DFT results

1. F-43m ZnS(110) on Ia-3 Y2O3(110): r2SCAN+rVV10 with HSE06 band edges valence band lineup (film measured from the substrate) 1.67 eV, conduction band lineup (film measured from the substrate) -0.606 eV
2. Pn-3m Cu2O(110) on P63/mmc BN(0001): r2SCAN+rVV10 with HSE06 band edges valence band lineup (film measured from the substrate) 2.67 eV, conduction band lineup (film measured from the substrate) -0.899 eV
3. GaS(0001) [P6₃/mmc]/Si(110) [Fd3̄m] heterojunction: r2SCAN+rVV10 with HSE06 band edges valence band lineup (film measured from the substrate) -0.787 eV, conduction band lineup (film measured from the substrate) 0.375 eV
4. Si(100) [Fd3̄m]/ZrO₂(100) [P4₂/nmc] heterojunction: r2SCAN+rVV10 with HSE06 band edges valence band lineup (film measured from the substrate) 4.31 eV, conduction band lineup (film measured from the substrate) -0.270 eV [experiment: the interface of Si with ZrO2: valence band offset 2.95 eV (in size, XPS), conduction band offset 1.76 eV (in size, XPS)]
5. La₂O₃(0001) [P3̄m1]/KHoS₂(0001) [R3̄m] heterojunction: r2SCAN+rVV10 with HSE06 band edges (remark: 4f levels left out) valence band lineup (film measured from the substrate) -2.71 eV, conduction band lineup (film measured from the substrate) -0.611 eV
6. MgAl₂O₄(100) [Fd3̄m]/Ag₂ZnSnS₄(001) [I4̄2m] heterojunction: r2SCAN+rVV10 with HSE06 band edges valence band lineup (film measured from the substrate) -3.39 eV, conduction band lineup (film measured from the substrate) 2.56 eV
7. I4/mmm Cs2HgO2(110) on F-43m SiGe(110): r2SCAN+rVV10 with HSE06 band edges valence band lineup (film measured from the substrate) -2.25 eV, conduction band lineup (film measured from the substrate) 0.145 eV
8. MgWO₄(010) [P2/c]/SrCaSi(100) [Pnma] heterojunction: r2SCAN+rVV10 with HSE06 band edges valence band lineup (film measured from the substrate) -4.36 eV, conduction band lineup (film measured from the substrate) -0.388 eV
9. LiBr(100) [Fm3̄m]/Bi₂S₃(100) [Pnma] heterojunction: r2SCAN+rVV10 with HSE06 band edges valence band lineup (film measured from the substrate) -0.837 eV, conduction band lineup (film measured from the substrate) 3.67 eV
10. Ag₂ZnSnS₄(001) [I4̄2m]/TiO₂(112) [I4₁/amd] heterojunction: r2SCAN+rVV10 with HSE06 band edges valence band lineup (film measured from the substrate) 2.87 eV, conduction band lineup (film measured from the substrate) 0.599 eV
11. Fm-3m NaCl(100) on Pm-3m CsPbCl3(100): r2SCAN+rVV10 with HSE06 band edges valence band lineup (film measured from the substrate) -2.74 eV, conduction band lineup (film measured from the substrate) 2.39 eV
12. R-3m B6As(10-11) on Pm-3m BaSnO3(110): r2SCAN+rVV10 with HSE06 band edges valence band lineup (film measured from the substrate) 1.76 eV, conduction band lineup (film measured from the substrate) 2.57 eV
13. MgF₂(100) [P4₂/mnm]/LaOS(201) [Cmce] heterojunction: r2SCAN+rVV10 with HSE06 band edges valence band lineup (film measured from the substrate) -6.05 eV, conduction band lineup (film measured from the substrate) 1.07 eV
14. NaCl(110) [Fm3̄m]/HfGeTe₄(010) [Cmc2₁] heterojunction: r2SCAN+rVV10 with HSE06 band edges valence band lineup (film measured from the substrate) -3.02 eV, conduction band lineup (film measured from the substrate) 3.02 eV
15. Fm-3m K2O(111) on P-3m1 Sm2O2Se(01-11): r2SCAN+rVV10 with HSE06 band edges (remark: 4f levels left out) valence band lineup (film measured from the substrate) 1.72 eV, conduction band lineup (film measured from the substrate) 1.96 eV
16. Fm-3m CaF2(111) on Fm-3m BaO(100): r2SCAN+rVV10 with HSE06 band edges valence band lineup (film measured from the substrate) -5.51 eV, conduction band lineup (film measured from the substrate) 0.758 eV